Compound; Space group; Theory; d(log moment)/d(log volume); Inverse volume compressibility [GPa]
Co-Pt-Al compound Co2PtAl3; P4/mmm, no. 123; r²SCAN; 1.87; 184